Simulation summary

calcium zinc arsenide (Ca2Zn2As3) (C2/m, No. 12) / r2SCAN / bulk modulus 60 GPa
O28 P1 Sc8 Si7 (Cm, No. 8) / PBEsol / shear modulus 69 GPa / Young's modulus 181 GPa
cesium gold bromide (Cs3Au2Br11) (P2_1/c, No. 14) / HSE06 / computed least direct gap 2.24 eV / computed band gap with spin-orbit coupling 2.10 eV
silver cadmium aluminum telluride (AgCdAlTe3) (I-42d, No. 122) / r2SCAN+rVV10 / bulk modulus 47 GPa
scandium indium telluride (ScInTe3) (Cmc2_1, No. 36) / HSE06 / computed band gap 1.27 eV
intermetallic Li3La4Bi8 (P-4m2, No. 115), interstitial hydrogen atom (H_i) / r2SCAN+rVV10 / binding energy of one added H atom -0.08 eV / volume that one added H atom takes up 6.2 Å³ / change of the cell's net moment with one H atom added 0.00 μB
titanium indium oxide (Ti9In3O2) (C2/m, No. 12), (001) facet / r2SCAN / surface energy 1.52 J/m2
F1 O1 Ti1 (P2_1/c, No. 14) / PBEsol / bulk modulus 152 GPa